Computed values

compound	space group	system	functional	remark	result
a-InGaZnO (In:Ga:Zn = 1:3:6)	-	O atom (neighbours Ga at 1.87 Å (which has 3 O), Zn at 1.99 Å (4 O), Zn at 2.07 Å (4 O), In at 2.50 Å (6 O); 1.61 Å from the defect) at an O vacancy (charge +1; the missing O was bonded to 2 Ga and 1 Zn; nearest metals Ga at 1.1 Å, Ga at 2.1 Å, Zn at 2.4 Å, Zn at 3.1 Å and Zn at 3.6 Å)	r²SCAN	not checked against measurements; a learned potential made the glass; this form is never the stable one in HSE06	¹⁷O isotropic hyperfine coupling constant -37.8 MHz; ¹⁷O hyperfine tensor eigenvalue closest to zero -21.3 MHz; principal ¹⁷O hyperfine coupling constant of intermediate magnitude -21.7 MHz; ¹⁷O hyperfine coupling A_zz (largest-magnitude principal value) -70.2 MHz
hydrogen interstitial (H_i) in a-In-Ga-Zn-O with In:Ga:Zn = 1:4:1	-	Fermi energy at E_C, chemical potential set by ½H₂	HISS	a learned potential made the glass; not checked against measurements; some of its traps are shallow in r2SCAN, and may ionise in a larger cell	site-to-site standard deviation of the formation energy in charge state -1 0.35 eV
Hf in place of one Al atom 4.4 Å below the Al/Ir-terminated IrAl(110) surface	-	-	RPBE on rescaled rev-vdW-DF2 geometries	the same calculation in rev-vdW-DF2 missed its lab check on pure metals	E_f(Hf_Al) with respect to solid Hf and Al 0.29 eV
wz-ZnO	-	stress-free, lowest unconstrained path found for polarization reversal in 48 formula units	r²SCAN+rVV10	not checked against measurements	energy barrier for polarization reversal 66.9 meV per formula unit
rutile TiO2 with 1 Y for Ti and 1 V for Ti in 8 formula units	-	lowest arrangement found, stress-free, space group Cm, the ideal rutile cell's axes a ≤ b, single domain at 0 K and fixed strain	GGA-PBEsol	the same calculation in r2SCAN+rVV10 missed its lab check; functionals give different forms of the rutile cell; the cell is polar, so this may be a frozen ferroelectric's response; undoped rutile TiO2 comes out much too soft	Tr(ε_static)/3 64.0; static ε_r (E ∥ a) 55.4; ε_b(0) 55.4; c-axis static dielectric constant 81.0
Hf2NiP	P21/m	r2SCAN structure, axes b < a < c	r²SCAN + spin-orbit coupling + Boltzmann transport with a constant mean free path	the same calculation in r2SCAN missed its lab check; a component's sign depends on the scattering that is assumed; so anisotropic that a polycrystal's value can lie far from the mean	ordinary Hall coefficient R_0 in the weak-field limit at 295 K, averaged over directions (negative for electron-like carriers) 2.59 ×10⁻¹⁰ m³/C
gas-phase reaction TiCp2Cl2 + HF → TiCp2FCl + HCl	-	-	PBE0-D3(BJ)	not checked against measurements; the barrier from the reactants' complex may be much higher	single-step enthalpy barrier at 298 K from separated reactants 46.8 kJ mol⁻¹; Eyring activation entropy of one step at 298 K and 1 bar, with separated reactants as reference -141 J/(mol K)
PO(OH)₂ + H⁺ + 2e⁻ channel in the electron ionization of gas-phase H₃PO₃	-	parent molecule: phosphonic acid	B2GP-PLYP-D3(BJ)//ωB97X-D3(BJ)	not checked against measurements	thermochemical threshold at 0 K 17.44 eV
N-doped 4H-SiC (P6₃mc, 0.781% of C sites substituted, 3.8×10²⁰ cm⁻³)	-	dopants: neutral and periodic, site: hexagonal, neighbors: 4 Si, lattice: undoped r2SCAN, site symmetry: 3m, SOC: off	TASK on r²SCAN geometries	not checked against measurements; another form is close in energy, and other methods may prefer it	shift with doping of the lowest-lying state of the split conduction band minimum (CBM) -0.060 eV; spectral weight of the lowest level of the split conduction band edge 30 %; ΔE of the second-lowest split CBM level (doped minus undoped) -0.017 eV; spectral weight carried by the second-lowest level arising from the conduction-band-edge splitting 66 %
am-InGaZnO₄ with a surface OH concentration of 6.9 per nm²	-	surface O atom (bonded to H and Ga, and to Zr of the adsorbate; 0.7 Å below the adsorbate-free surface's top heavy atom) beside intact adsorbed ZrCl4, at a coverage of 0.86/nm²	PBEsol ΔSCF on r²SCAN+rVV10 geometries	its lab check passed, but had no case like this; one small patch, and a learned potential made the glass; the surface is metastable, as it has a lower form; a bond of the surface opens	oxygen 1s ionisation energy referred to the adsorbate-free surface's vacuum level after calibration against a single measured line 536.70 eV; oxygen 1s core-electron binding energy shift (ΔCEBE) from the same level in the substrate 2.05 eV
Si3Ge (P-4m2) with Te on 6.25% of the Ge sites (7.5×10²⁰ cm⁻³)	-	ordered alloy, periodic array of neutral dopants, at the undoped r2SCAN lattice, no spin-orbit coupling	r²SCAN	the same calculation in HSE06 missed its lab check	calculated ΔE_g on doping (host-like band edges) -0.225 eV
monoclinic ZrO₂(-111), hydroxylated (4.5 bridging OH per nm²)	-	HfCl4 adsorbed on a full inhibitor layer of butylphosphonic acid (bound by BuPO3H2 + OH* → PC4H10O3* + H2O; 4.5 per nm²), less one molecule per cell,, supercell area 1.33 nm², p_gas = 10 Pa	transition-state theory on HSE06-D3(BJ)//r²SCAN+rVV10	not checked against measurements; a better pose may have been missed; the reference layer relaxed to a lower form; with estimated vibrations	log10 θ_eq of the intact molecule at 250 °C, neglecting reactions -7.2
gas-phase dissociative electron attachment e⁻ + InMe2Et → InMe2 + C2H5⁻	-	-	CCSD(T)//ωB97X-D3(BJ)	not checked against measurements	thermochemical threshold at 0 K 2.74 eV
amorphous Al₂O₃ film surface with an areal OH density of 7.2/nm²	-	reaction O-[C3H9Si]* + MoCp2H2 → O-MoH(C5H5)2* + [C3H9Si]H (MoCp2H2 = bis(cyclopentadienyl)dihydridomolybdenum) at a full inhibitor layer of (dimethylamino)trimethylsilane (bound by SiMe3(NMe2) + H* → SiC3H9* + C2H7N; 2.7 per nm²), less one molecule per cell,, supercell area 1.11 nm², p_gas = 10 Pa	transition-state theory on HSE06-D3(BJ)//r²SCAN+rVV10	not checked against measurements; from a constrained structure, not a true saddle; one patch of a glass that a learned potential made; the slab has a lower form; with estimated vibrations	log10[k(250 °C)/s⁻¹] for the adsorbed precursor state reacting -22.3
dissociative ionization of gas-phase InCl₂(OH) by electron impact to give InCl(OH)⁺ + Cl + 2e⁻	-	-	CCSD(T)//ωB97X-D3(BJ)	not checked against measurements	thermochemical threshold at 0 K 11.65 eV
bare Ru(0001)	-	reaction NiCp2 → Ni(C5H5)* + C5H5* (NiCp2 = bis(cyclopentadienyl)nickel), 1.01 nm² cell	r²SCAN+rVV10	crowded by its periodic images	smallest of the 5 scissile nickel–carbon bond distances at the transition state 2.76 Å; longest nickel–carbon distance in the transition state among the 5 such bonds broken in the reaction 5.06 Å; lower bound for the imaginary normal-mode frequency of the first-order saddle point 71 cm^-1